DFT-r2SCAN predicts that orthorhombic LaPtGe$_2$ (Cmcm, No. 63) has a √⟨u_a²⟩ of Ge at 298 K of 0.105 Å, a b-axis RMS displacement of Ge at 298 K of 0.079 Å and a u$_{rms}$ of Ge along c at 298 K of 0.083 Å.
DFT-r2SCAN predicts that monoclinic Cu$_2$Ge$_3$O$_8$ (C2/m, No. 12) has a √⟨u_a²⟩ of O at 298 K of 0.071 Å, a b-axis RMS displacement of O at 298 K of 0.064 Å and a u$_{rms}$ of O along c at 298 K of 0.069 Å.
DFT-r2SCAN predicts that tetragonal CuAlSiSe$_4$ (I$\bar{4}$, No. 82) has a u$_{rms}$ of Se along c at 298 K of 0.104 Å and an rms thermal displacement of Se atoms normal to the c axis at 298 K of 0.098 Å.
DFT-r2SCAN gives rhombohedral ScRhF$_6$ (R$\bar{3}$, No. 148) a u$_{rms}$ of Sc along c at 298 K of 0.074 Å, an rms thermal displacement of Sc atoms normal to the c axis at 298 K of 0.079 Å, a u$_{rms}$ of Rh along c at 298 K of 0.067 Å, an rms thermal displacement of Rh atoms normal to the c axis at 298 K of 0.072 Å, a u$_{rms}$ of F along c at 298 K of 0.113 Å and an rms thermal displacement of F atoms normal to the c axis at 298 K of 0.108 Å.
r²SCAN+U gives melilite-type K$_2$CoV$_2$O$_7$ a u$_{rms}$ of O along c at 298 K of 0.133 Å and an rms thermal displacement of O atoms normal to the c axis at 298 K of 0.138 Å.
r²SCAN+rVV10 gives 2H ε-GaSe a u$_{rms}$ of Ga along c at 298 K of 0.116 Å, an rms thermal displacement of Ga atoms normal to the c axis at 298 K of 0.102 Å, a u$_{rms}$ of Se along c at 298 K of 0.117 Å and an rms thermal displacement of Se atoms normal to the c axis at 298 K of 0.096 Å.
DFT-r2SCAN gives Na2LiGaAs2 (Cmce) a √⟨u_a²⟩ of Na at 298 K of 0.161 Å, a b-axis RMS displacement of Na at 298 K of 0.133 Å, a u$_{rms}$ of Na along c at 298 K of 0.143 Å, a √⟨u_a²⟩ of Li at 298 K of 0.122 Å, a b-axis RMS displacement of Li at 298 K of 0.134 Å and a u$_{rms}$ of Li along c at 298 K of 0.122 Å.
r²SCAN+rVV10 predicts that monoclinic Li$_2$CaBr$_4$ (C2/m, No. 12) has a √⟨u_a²⟩ of Li at 298 K of 0.204 Å, a b-axis RMS displacement of Li at 298 K of 0.182 Å, a u$_{rms}$ of Li along c at 298 K of 0.188 Å, a √⟨u_a²⟩ of Ca at 298 K of 0.161 Å, a b-axis RMS displacement of Ca at 298 K of 0.128 Å and a u$_{rms}$ of Ca along c at 298 K of 0.164 Å.
DFT-r2SCAN predicts that Sr2CaRhO6 (P21/c) has a √⟨u_a²⟩ of Rh at 298 K of 0.059 Å, a b-axis RMS displacement of Rh at 298 K of 0.060 Å, a u$_{rms}$ of Rh along c at 298 K of 0.060 Å, a √⟨u_a²⟩ of O at 298 K of 0.095 Å, a b-axis RMS displacement of O at 298 K of 0.096 Å and a u$_{rms}$ of O along c at 298 K of 0.096 Å.
r²SCAN+rVV10 gives CaCuVTe3 (P21/m) a √⟨u_a²⟩ of Ca at 298 K of 0.127 Å, a b-axis RMS displacement of Ca at 298 K of 0.103 Å, a u$_{rms}$ of Ca along c at 298 K of 0.140 Å, a √⟨u_a²⟩ of Cu at 298 K of 0.148 Å, a b-axis RMS displacement of Cu at 298 K of 0.155 Å and a u$_{rms}$ of Cu along c at 298 K of 0.136 Å.
DFT-r2SCAN gives hexagonal Ba$_3$AlN$_3$ (P6$_3$/m, No. 176) a u$_{rms}$ of Ba along c at 298 K of 0.103 Å, an rms thermal displacement of Ba atoms normal to the c axis at 298 K of 0.120 Å, a u$_{rms}$ of Al along c at 298 K of 0.093 Å, an rms thermal displacement of Al atoms normal to the c axis at 298 K of 0.114 Å, a u$_{rms}$ of N along c at 298 K of 0.126 Å and an rms thermal displacement of N atoms normal to the c axis at 298 K of 0.125 Å.
r²SCAN+U predicts that tetragonal CrSnMoO$_6$ (P4$_2$nm, No. 102) has a u$_{rms}$ of Cr along c at 298 K of 0.050 Å, an rms thermal displacement of Cr atoms normal to the c axis at 298 K of 0.055 Å, a u$_{rms}$ of Sn along c at 298 K of 0.050 Å, an rms thermal displacement of Sn atoms normal to the c axis at 298 K of 0.056 Å, a u$_{rms}$ of Mo along c at 298 K of 0.048 Å and an rms thermal displacement of Mo atoms normal to the c axis at 298 K of 0.053 Å.
r²SCAN+U predicts that rhombohedral Sr$_3$FeScO$_6$ (R$\bar{3}$c, No. 167) has a u$_{rms}$ of Sr along c at 298 K of 0.075 Å, an rms thermal displacement of Sr atoms normal to the c axis at 298 K of 0.074 Å, a u$_{rms}$ of Fe along c at 298 K of 0.060 Å, an rms thermal displacement of Fe atoms normal to the c axis at 298 K of 0.070 Å, a u$_{rms}$ of Sc along c at 298 K of 0.061 Å and an rms thermal displacement of Sc atoms normal to the c axis at 298 K of 0.068 Å.
r²SCAN+U predicts that trigonal YCoTeO$_6$ (P$\bar{3}$1c, No. 163) has a u$_{rms}$ of O along c at 298 K of 0.077 Å and an rms thermal displacement of O atoms normal to the c axis at 298 K of 0.072 Å.
DFT-r2SCAN predicts that rhombohedral K$_2$Ge(IO$_3$)$_6$ (R$\bar{3}$, No. 148) has a u$_{rms}$ of K along c at 298 K of 0.149 Å, an rms thermal displacement of K atoms normal to the c axis at 298 K of 0.132 Å, a u$_{rms}$ of Ge along c at 298 K of 0.096 Å, an rms thermal displacement of Ge atoms normal to the c axis at 298 K of 0.085 Å, a u$_{rms}$ of I along c at 298 K of 0.094 Å and an rms thermal displacement of I atoms normal to the c axis at 298 K of 0.090 Å.
DFT-r2SCAN gives orthorhombic IrCuAl$_2$ (Cmme, No. 67) a √⟨u_a²⟩ of Ir at 298 K of 0.062 Å, a b-axis RMS displacement of Ir at 298 K of 0.055 Å, a u$_{rms}$ of Ir along c at 298 K of 0.055 Å, a √⟨u_a²⟩ of Cu at 298 K of 0.074 Å, a b-axis RMS displacement of Cu at 298 K of 0.075 Å and a u$_{rms}$ of Cu along c at 298 K of 0.079 Å.
DFT-r2SCAN gives La2ScAlO6 (P21/c) a √⟨u_a²⟩ of La at 298 K of 0.068 Å, a b-axis RMS displacement of La at 298 K of 0.073 Å, a u$_{rms}$ of La along c at 298 K of 0.068 Å, a √⟨u_a²⟩ of Sc at 298 K of 0.058 Å, a b-axis RMS displacement of Sc at 298 K of 0.059 Å and a u$_{rms}$ of Sc along c at 298 K of 0.059 Å.
r²SCAN+rVV10 predicts that orthorhombic Sr$_5$Sn$_2$As$_6$ (Pbam, No. 55) has a √⟨u_a²⟩ of Sr at 298 K of 0.104 Å, a b-axis RMS displacement of Sr at 298 K of 0.101 Å, a u$_{rms}$ of Sr along c at 298 K of 0.108 Å, a √⟨u_a²⟩ of Sn at 298 K of 0.094 Å, a b-axis RMS displacement of Sn at 298 K of 0.095 Å and a u$_{rms}$ of Sn along c at 298 K of 0.093 Å.
DFT-r2SCAN predicts that rhombohedral Cs$_2$Sn(IO$_3$)$_6$ (R$\bar{3}$, No. 148) has a u$_{rms}$ of Cs along c at 298 K of 0.117 Å, an rms thermal displacement of Cs atoms normal to the c axis at 298 K of 0.130 Å, a u$_{rms}$ of Sn along c at 298 K of 0.096 Å, an rms thermal displacement of Sn atoms normal to the c axis at 298 K of 0.092 Å, a u$_{rms}$ of I along c at 298 K of 0.107 Å and an rms thermal displacement of I atoms normal to the c axis at 298 K of 0.099 Å.
r²SCAN+rVV10 predicts that hexagonal NaSnP (P6$_3$mc, No. 186) has a u$_{rms}$ of Na along c at 298 K of 0.147 Å, an rms thermal displacement of Na atoms normal to the c axis at 298 K of 0.164 Å, a u$_{rms}$ of Sn along c at 298 K of 0.118 Å, an rms thermal displacement of Sn atoms normal to the c axis at 298 K of 0.116 Å, a u$_{rms}$ of P along c at 298 K of 0.135 Å and an rms thermal displacement of P atoms normal to the c axis at 298 K of 0.110 Å.
DFT-r2SCAN predicts that orthorhombic Sr$_2$Cu$_3$O$_5$ (Cmmm, No. 65) has a √⟨u_a²⟩ of Sr at 298 K of 0.073 Å, a b-axis RMS displacement of Sr at 298 K of 0.079 Å, a u$_{rms}$ of Sr along c at 298 K of 0.076 Å, a √⟨u_a²⟩ of Cu at 298 K of 0.061 Å, a b-axis RMS displacement of Cu at 298 K of 0.060 Å and a u$_{rms}$ of Cu along c at 298 K of 0.096 Å.
r²SCAN+U gives Ti2VO6 (Pnnm) a √⟨u_a²⟩ of Ti at 298 K of 0.072 Å, a b-axis RMS displacement of Ti at 298 K of 0.068 Å, a u$_{rms}$ of Ti along c at 298 K of 0.069 Å, a √⟨u_a²⟩ of V at 298 K of 0.089 Å, a b-axis RMS displacement of V at 298 K of 0.063 Å and a u$_{rms}$ of V along c at 298 K of 0.072 Å.
DFT-r2SCAN predicts that trigonal Sr$_3$Cu$_2$Zn$_2$As$_4$ (P$\bar{3}$m1, No. 164) has a u$_{rms}$ of Sr along c at 298 K of 0.091 Å, an rms thermal displacement of Sr atoms normal to the c axis at 298 K of 0.092 Å, a u$_{rms}$ of Cu along c at 298 K of 0.103 Å, an rms thermal displacement of Cu atoms normal to the c axis at 298 K of 0.093 Å, a u$_{rms}$ of Zn along c at 298 K of 0.107 Å and an rms thermal displacement of Zn atoms normal to the c axis at 298 K of 0.104 Å.
r²SCAN+rVV10 predicts that orthorhombic Rb$_2$CuCl$_3$ (Pnma, No. 62) has a √⟨u_a²⟩ of Cl at 298 K of 0.138 Å, a b-axis RMS displacement of Cl at 298 K of 0.150 Å and a u$_{rms}$ of Cl along c at 298 K of 0.141 Å.